Simulation summary

ωB97M-V//ωB97X-D3(BJ) gives the gas-phase dissociation NbO(OMe)2⁻ → NbO(OMe) + OCH3⁻ (remark: not checked against measurements) a dissociation energy at 0 K of 4.26 eV.

ωB97M-V//ωB97X-D3(BJ) gives the gas-phase dissociation SnEt2Cl2⁺ → SnEt2Cl⁺ + Cl (remark: not checked against measurements) a dissociation energy at 0 K of 1.74 eV.